Task: estimate the HSE06 result for CaAuAl (Pnma) (r2SCAN structure, axes b < a < c).
Answer: average carrier speed at the Fermi level 7.76 ×10⁵ m/s

Q: What does RPBE-D3//r2SCAN+rVV10 give for trimethylsiloxy-functionalized α-cristobalite SiO2(101) (2.4 OSiMe3 and 2.4 OH per nm²) with adsorbed CF2 (coverage 0.61 per nm², reacted: CHF2 (with H from the surface, on C)) (remark: not checked against measurements; one of several forms of this termination; other products may be lower)?
A: The energy change on reactive adsorption of the gas-phase molecule (negative if exothermic) is -2.48 eV.

Task: estimate the a collision-limit estimate on ωB97M(2)//PBE0-D3(BJ) with Lindemann falloff result for the gas-phase reaction CH2CHNH2 → CH2CHNH + H (remark: not checked against measurements).
Answer: log k upper limit (base 10, k in s⁻¹) at 300 °C and 100 Pa N2 -17.7

Q: What does ωB97X-D3(BJ) give for gaseous Ga(NMe3)⁺ (singlet, cation of: (trimethylamine)gallium)?
A: The stockholder (Hirshfeld) charge on Ga is 0.55 e and the Hirshfeld charge on the trimethylamine ligand is 0.44 e.

Q: What does PBE0-D3(BJ)//ωB97X-D3(BJ) give for the gas-phase dissociative ionization e⁻ + SiF2Br → SiF2⁺ + Br + 2 e⁻ (remark: not checked against measurements)?
A: The minimum energy thermochemically required for the reaction at 0 K is 12.73 eV.

Q: What does LAK on r2SCAN geometries give for a Ga atom (bonded to 5 O at 1.85 to 2.15 Å) (the lower in coupling of 2 such) in am-Ga2O3 (quenched, defect-free, sample ID 2) (remark: such values missed their lab check; a learned potential made the glass)?
A: The ⁷¹Ga quadrupole coupling constant (C_Q) is -21.4 MHz.

Task: estimate the RPBE//r2SCAN+rVV10 result for the removal of one surface atom as Pt(g) on initially bare Pt(110), after adsorbing 1.1 Cl per nm² (0.87 nm² cell) (remark: not checked against measurements; an upper bound; its electronic state is in doubt; r2SCAN+rVV10's magnetism here may be an artefact).
Answer: ΔE_removal at the most favorable site found, with any ligands drawn from the surface 4.63 eV

Task: estimate the ωB97M-V//ωB97X-D3(BJ) result for the gas-phase dissociation AsCl2(OtBu)⁻ → AsCl(OtBu) + Cl⁻ (remark: not checked against measurements).
Answer: E_diss at 0 K 1.19 eV

Task: estimate the r2SCAN+rVV10 result for Hf0.5Zr0.5O2 (polar orthorhombic, No. 29) doped with Sc and W on 6.25% and 3.12% of the cation sites respectively (0 GPa, Zr15Hf14Sc2WO64 quasirandom supercell, single configuration, single domain, 1-axis on the long axis, 3-axis on the polarization vector as defined from cubic fluorite) (remark: not checked against measurements).
Answer: elastic stiffness constant C11 369 GPa, elastic stiffness constant C22 392 GPa, elastic stiffness constant C33 382 GPa, elastic stiffness constant C23 126 GPa, elastic stiffness constant C13 106 GPa and elastic stiffness constant C12 142 GPa

Q: What does r2SCAN+rVV10 give for Sn(NMe2)4 adsorbed on bare MgO(100) (adsorbed without dissociation, 0.71/nm²)?
A: The shortest bond length between an N atom of the adsorbate and an Mg atom of the surface is 2.25 Å, the shortest bond length between an Sn atom of the adsorbate and an O atom of the surface is 2.25 Å, the largest change in Sn-N bond length on adsorption is 0.121 Å, the largest change in C-N bond length on adsorption is 0.020 Å and the largest change in C-H bond length on adsorption is -0.014 Å.

Task: estimate the scalar-relativistic LDA result for the H + Hg system (two neutral atoms in free space) (most stable electronic state found, E = 0 for the dissociated atoms) (remark: not checked against measurements).
Answer: interatomic potential energy U(r) at r = 1.3 Å 0.942 eV, interatomic potential energy U(r) at r = 1.4 Å 0.040 eV, interatomic potential energy U(r) at r = 1.5 Å -0.462 eV and interatomic potential energy U(r) at r = 1.6 Å -0.712 eV

Task: estimate the ωB97M-V//ωB97X-D3(BJ) result for the gas-phase DEA reaction BOCl + e⁻ → BO + Cl⁻ (remark: not checked against measurements).
Answer: minimum energy thermochemically required for the reaction at 0 K 1.68 eV